Computed values

wurtzite AlN [P63mc], Sc on Al's site next to interstitial N, charge +2, spin 1/2, about Cs symmetry, nucleus: Sc with 6 N at 2.00 to 2.34 Å, part of the defect, 2.33 Å from the atom with the most spin
functional: HSE
remark: transition-metal guests' couplings missed their lab check
principal ⁴⁵Sc hyperfine value (smallest in size): -11.9 MHz
principal ⁴⁵Sc hyperfine value (middle in size): -14.8 MHz
principal ⁴⁵Sc hyperfine value (largest in size): -16.6 MHz
core-polarization part of the isotropic ⁴⁵Sc hyperfine coupling: -1.64 MHz